Calculated properties

We ran r2SCAN meta-GGA on LaNiSb (P63/mmc) and found that its net magnetic moment μ is 0.0 μB per atom.
When Ir$_{2}$BaP$_{2}$ (#139) is calculated with r²SCAN+rVV10, for the best-conducting or the mean polarisation (remark: above a zero of ε1 at 0.97 eV that is too damped to count), the energy of the first plasmon for the polarisation of highest conductivity or averaged over polarisations is 17.04 eV.
When RbCu4Se3 (Cmcm) is calculated with r²SCAN+rVV10, the net magnetic moment μ is 0.0 μB per atom.
When SrLaFe2N3 (C2) is calculated with r2SCAN meta-GGA, the calculated band gap E$_{g}$ is 1.1 eV.
When ZnNi$_{2}$Zr (#225) is calculated with r2SCAN meta-GGA, the net magnetic moment μ is 0.0 μB per atom.
We ran r2SCAN meta-GGA on Al$_{8}$C$_{3}$N$_{4}$ (#166) and found that its E$_{f}$ is -0.9 eV/atom.
When InSi$_{2}$SCl (#156) is calculated with vdW-DF3-opt2, the E$_{f}$ is -0.5 eV/atom.
We ran r2SCAN meta-GGA on Zr$_{2}$BiKO$_{6}$ (#146) and found that its mass density is 6.08 g/cm3, its energy relative to competing phases is 11 meV/atom and its cohesive energy is 5.99 eV/atom.